We ran r2SCAN on the 119Sn Mössbauer spectrum of Y4Sn3 (space group #220) and found that its isomer shift against CaSnO3 or SnO2 (Sn) is 1.82 mm/s, its quadrupole splitting (Sn) is -0.62 mm/s, its field gradient Vzz (Sn) is 7.47 ×10²¹ V/m² and its field gradient's asymmetry (Sn) is 0.00.